Computed values

## amorphous InGaZnO₄ cooled from the melt at 270 K/ps, O atom (bonded to 2 In and 2 Ga; 3.42 Å from the defect) at an O vacancy (charge +2; the missing O was bonded to 1 In, 1 Ga and 2 Zn; nearest metals In at 2.4 Å, Zn at 2.4 Å, Ga at 2.6 Å, Zn at 3.0 Å and Zn at 3.2 Å)
DFT (r2SCAN) results
remark: not checked against measurements; a learned potential made the glass; without the cell's charged background, about 0.2 eV higher per unit of positive charge; with the core hole its sign may differ
initial-state contribution to the O 1s binding energy shift from the average over O atoms in the defect-free film: -0.18 eV
initial-state ΔBE(O 1s) vs. the same atom without the defect: -0.11 eV

## gas-phase reaction Hf(CH3O)(MeCp)2(CH3) + Si(OH)(NH2)3 → Hf(OSi(NH2)3)(CH3O)(MeCp)2 + CH4, second reactant: a molecular model of a silanol on nitride; surface modeled: silicon nitride
ωB97M-V//ωB97X-D3(BJ) results
remark: not checked against measurements
Δ‡H at 298 K (singlet PES, referenced to separated reactants): 20.3 kJ/mol

## (2×2) phase of fcc-site O on Ir(111) at 1/4 ML coverage, surface Ir atom (bonded to 9 Ir, and to C of the adsorbate; 1.2 Å below the adsorbate-free surface's top heavy atom) beside reacted ZnMe2 (split into CH3Zn (on Ir) and CH3 (on Ir)), adsorption density 0.98 nm⁻²
r²SCAN ΔSCF on r²SCAN+rVV10 geometries results
remark: its lab check passed, but had no case like this; other products may be lower
Ir 4f7/2 core-level binding energy relative to EF (calibrated against one experimental peak): 60.35 eV
Ir 4f7/2 relative binding energy (substrate line set to zero): -0.46 eV
initial-state contribution to the substrate-referenced iridium 4f7/2 binding-energy shift: -0.57 eV
final-state contribution to the Ir 4f7/2 core-level shift relative to the substrate peak: 0.11 eV

## alpha-quartz SiO2 [P3221], Au on Si's site, charge 0, spin 1/2, about C1 symmetry, nucleus: O with 1 Si at 1.65 Å and 1 Au at 1.89 Å, 3.69 Å from the atom with the most spin
PBEsol on HSE06 geometries results
remark: the sign means little, as η is near 1
electric quadrupole interaction constant eQV_zz/h of O-17: -6.72 MHz

## the reaction CCCCC* → CCCC* + C* on Si-terminated NbSi2(10-12)
optB88-vdW//rev-vdW-DF2 results
remark: not checked against measurements
energy change of the surface reaction, each species adsorbed on its own: -0.50 eV

## bare (110)-oriented molybdenum surface, O atom (bonded to H and C, and to Mo of the surface) of intact adsorbed tBuCOOH, adsorption density 0.89 nm⁻²
r²SCAN ΔSCF on r²SCAN+rVV10 geometries results
remark: its lab check passed, but had no case like this
O 1s core-level binding energy relative to EF (calibrated against one experimental peak): 533.42 eV

## gaseous Rh(C2H4)2⁻, anion of: bis(ethylene)rhodium
ωB97M-V//ωB97X-D3(BJ) results
multiplicity of the most stable spin state: 1

## monoclinic ZrO₂(1̄11), hydroxylated (4.5 bridging OH per nm²), reaction C6H6N* + H* → aniline at a full inhibitor layer of aniline (bound by aniline + OH* → C6H6N* + H2O; 2.3 per nm²), A = 1.33 nm² per cell
transition-state theory on optB88-vdW//r²SCAN+rVV10 results
remark: r2SCAN+rVV10 missed its lab check on layers' densities and losses
forward activation energy from the Arrhenius equation at 250 °C: 0.18 eV
decadic logarithm of the rate constant for the forward step in s⁻¹ at 250 °C: 10.9
log10 of the reverse rate constant in s⁻¹ at 250 °C: 9.7
Ea for desorption of the gaseous product (Arrhenius, 250 °C): 1.66 eV
log10 k in s⁻¹ for the product desorption step at 250 °C: 2.1

## NH₂/NH-terminated β-Si₃N₄(0001) (6.0 NH₂/nm², 6.0 NH/nm²), etch step (*N)2(*NH)Si(OH) + HF(g) → (*N)(*NH)SiF(OH) + *NH (HF breaking the Si-N back bond (to *N)), simulation cell of 1.50 nm²
transition-state theory on HSE06-D3(BJ)//r²SCAN+rVV10 results
remark: r2SCAN+rVV10 missed its lab check on barriers; a higher saddle may lie on the way
log10 of the reaction rate per free site in s⁻¹ from the gas phase at 1 Torr and 250 °C: -11.6
log10 of the reaction rate per free site in s⁻¹ from the gas phase at 1 Torr and 600 °C: -6.0
log10 of the elementary-step rate constant in s⁻¹ from the adsorbed state at T = 25 °C: -23.0
log10 of the elementary-step rate constant in s⁻¹ from the adsorbed state at T = 250 °C: -7.8
log10 of the elementary-step rate constant in s⁻¹ from the adsorbed state at T = 600 °C: 0.3

## WCl5 adsorbed on Ru(0001), with a quarter layer of O in hcp hollows (2×2), coverage 0.99 per nm², intact
rev-vdW-DF2 results
remark: not checked against measurements
Ead (negative values indicate attraction to the surface): -3.39 eV

## the 180° domain wall on (11-20) in wurtzite AlN, the armchair inversion boundary, at -1% biaxial strain across the polar axis
r²SCAN+rVV10 results
average bond length of Al in the domain interior: 1.879 Å
mean bond distance around Al atoms at the domain wall: 1.872 Å
mean Al bond length at the transition state for domain-wall motion: 1.867 Å

## gas-phase dissociative ionization e⁻ + PH2(iPr) → PH2⁺ + iPr + 2 e⁻
B2GP-PLYP-D3(BJ)//ωB97X-D3(BJ) results
remark: not checked against measurements
thermodynamic threshold (T = 0 K): 12.54 eV

## monoclinic HfO2 [P21/c], F on O's site next to a vacancy of O, in the lowest form on its migration path
hybrid DFT (HSE06) results
remark: the pair may not be bound; a rival form or path lies close; not checked against measurements
V_rel (q = +3, EF = VBM): 0.7 Å3
relaxation volume of the defect with charge +3, electron chemical potential at the CBM: 0.9 Å3

## wurtzite Ga0.75Sc0.25N with B on 4.17% of the cation sites, stress-free, one quasi-random Ga34Sc12B2N48 cell, uniform polarization reversal through the layered hexagonal structure
DFT (r2SCAN) results
remark: not checked against measurements
activation barrier for ferroelectric switching: 259.1 meV per formula unit
E_reversed − E_initial (dopants fixed in place): -0.2 meV per formula unit

## O/Pt(111) with 11.2 O atoms nm⁻² adsorbed on the originally clean surface, surface area of 0.80 nm² per cell
RPBE//r²SCAN+rVV10 results
remark: a rebuilt layer, which a real surface needn't reach; r2SCAN+rVV10 missed its lab check on level shifts; r2SCAN+rVV10's magnetism here may be an artefact
surface work function: 6.06 eV
modification-induced work function change, ΔΦ: 0.56 eV

## adsorbate-free Si(100) with buckled Si-Si dimers in a p(2×2) arrangement, F atom (bonded to Si; one of 2 alike) of intact adsorbed SiF2, adsorption density 0.85 nm⁻²
HSE06 ΔSCF on r²SCAN+rVV10 geometries results
remark: its lab check passed, but had no case like this
F 1s core ionization energy (relative to the vacuum level of the surface with no adsorbate, calibrated using one experimental peak): 690.90 eV

## SF6 adsorbed on bare α-Al2O3(0001), coverage 0.73 per nm², intact
HSE06-D3//r²SCAN+rVV10 results
remark: not checked against measurements
Ead (negative values indicate attraction to the surface): -0.42 eV

## non-crystalline In–Ga–Zn oxide with [In]:[Ga]:[Zn] = 3:1:2, O atom (of a hydroxyl; neighbours Ga at 1.91 Å (which has 5 O), Zn at 2.02 Å (4 O); H at 0.989 Å; 0.99 Å from the defect) at interstitial H (charge -1; as a hydroxyl; nearest metals Zn at 2.3 Å, Ga at 2.4 Å, Zn at 2.7 Å, In at 2.8 Å and Ga at 2.8 Å)
LAK on r²SCAN geometries results
remark: such values missed their lab check; a learned potential made the glass; it may ionize in a larger cell; metals trap two of the electrons, and in HSE06 such forms are almost never as stable as charge +1; includes a lasting rearrangement of the glass
¹⁷O quadrupole coupling constant (C_Q): -5.21 MHz
quadrupolar asymmetry parameter ηQ: 0.30

## gas-phase dissociative ionization e⁻ + BMe(OiPr) → BMe⁺ + OiPr + 2 e⁻
r²SCAN-D4//ωB97X-D3(BJ) results
remark: not checked against measurements
thermodynamic threshold (T = 0 K): 13.32 eV

## non-crystalline In–Ga–Zn oxide with [In]:[Ga]:[Zn] = 1:2:1, O atom (bonded to 2 In, 1 Ga and 1 Zn; 2.72 Å from the defect) at an O vacancy holding one H (charge -1; as H on metal; the missing O was bonded to 3 In and 1 Ga; nearest metals Ga at 2.3 Å, In at 2.3 Å, In at 2.4 Å, In at 2.5 Å and Zn at 3.1 Å)
DFT (r2SCAN) results
remark: not checked against measurements; a learned potential made the glass; it may ionize in a larger cell; metals trap two of the electrons, and in HSE06 such forms are almost never as stable as charge +1; includes a lasting rearrangement of the glass; without the cell's charged background, about 0.2 eV higher per unit of positive charge; with the core hole its sign may differ
initial-state contribution to the O 1s binding energy shift from the average over O atoms in the defect-free film: 0.47 eV
initial-state ΔBE(O 1s) vs. the same atom without the defect: -0.11 eV

## clean GaP(001)-2×4 with mixed dimers, neutral C atom on P's site, 2.36 nm² cell
HSE06-D3(BJ)//r²SCAN+rVV10 results
remark: r2SCAN+rVV10 missed its lab check; its electronic state is in doubt
segregation energy from the seventh atomic layer to the third atomic layer (negative if favourable): -0.02 eV
segregation energy from the seventh atomic layer to the fifth atomic layer (negative if favourable): -0.10 eV

## bare (111)-oriented copper surface, ordered monolayer of the carboxylic acid C9H18O2 (R-COOH → RCOO* + ½ H2, R = octyl), Γ = 5.21 molecules nm⁻², 2/cell
rev-vdW-DF2 results
remark: this kind of calculation missed its lab check; such changes were mostly too negative
work-function modification Δϕ due to the coating: -1.06 eV

## fluorosilicate glass (SiOF) with 7 atomic percent fluorine (model composition Si₃₆F₈O₆₈), one N2 molecule, at the minimum-energy site of one simulation cell, centre 2.98 Å from the closest atom of the guest-free glass, closest contact N···F = 3.07 Å
r²SCAN on r²SCAN+rVV10 geometries results
remark: not checked against measurements; the glass is a bond-switching model
ΔE_sol (free gas → dissolved state, negative if exothermic): -0.06 eV

## the product complex of the gas-phase protolysis NbF5 + HCl → NbClF4 + HF, singlet
r²SCAN-D4//ωB97X-D3(BJ) results
remark: not checked against measurements
enthalpy relative to the separated reactants at 298 K: -1.9 kJ/mol